{"compound": "the gas-phase reaction HfCp2Cl2 + Si(OSiH3)3 → HfCp2Cl + SiCl(OSiH3)3", "system": "second reactant: a molecular model of an E′ centre, which is a threefold Si with an unpaired electron; surface modeled: silica", "method": "ωB97X-D3(BJ)", "q_Hirshfeld(Hf) in product 1 [e]": 0.39, "length of the newly formed Si–Cl bond in the second product [Å]": 2.06, "MBO of the newly formed Si–Cl bond in product 2": 1.12, "q(Si) (Hirshfeld, reaction site, second product) [e]": 0.57}